1. P substituting for Si at the coincidence interface of Si-terminated CoSi2(111) with β-Si3N4(0001), most stable site, one solute atom per 0.49 nm², matched at 4:1 surface cells, rotated by 0°, Si3N4 strained by -1.2% and -1.2%: DFT (r2SCAN) (remark: an idealized interface, with no sites tried inside the Si3N4) r_min(P–Co) measured from the solute 2.24 Å, r_min(P–Si) measured from the solute 2.73 Å, Bader charge of the P solute -0.38 e, Voronoi volume of the P solute 13.9 Å3